| Formula | Space group | Case | Theory | Remark | Result |
|---|---|---|---|---|---|
| MoSi2 | I4/mmm | randomly placed Mo vacancies, 12.2 per 100 lattice sites, or 37% of the Mo sites | DFT (PBEsol) | many defects may have changed form on relaxing | electronic density of states at the Fermi energy, N(EF) 0.24 states/(eV atom) |
| Ir | Fm-3m, no. 225 | randomly located carbon interstitial defects (C_i), 12.0 defects per 100 lattice sites | DFT (PBEsol) | - | electronic density of states at the Fermi energy, N(EF) 1.0 states/(eV atom) |
| Co1 Si2 | Fm-3m, no. 225 | free-standing (111) nanofilm (thickness 1.12 nm), 11-layer slab, Si-terminated on both sides, outermost Si–Si interlayer spacing 1.53 Å before relaxation | DFT (r2SCAN) | - | electronic density of states at the Fermi energy, N(EF) 0.396 states/(eV atom) |
| Al3 Zr1 | Pm-3m, no. 221 | chemical (antisite) disorder, chemical long-range order 0.74 on a scale from 0 for random to 1 for ordered | DFT (PBEsol) | - | electronic density of states at the Fermi energy, N(EF) 0.44 states/(eV atom); excess energy per atom over the defect-free crystal 0.119 eV/atom |